Simulation summary

Calculations on a neutral Ca-on-Lu antisite in CaLu2O4 [Fd-3m] (28-atom cell) with DFT (PBEsol) yield a cell spin magnetic moment of 0.997 μB and a maximum local spin moment of 0.081 μB.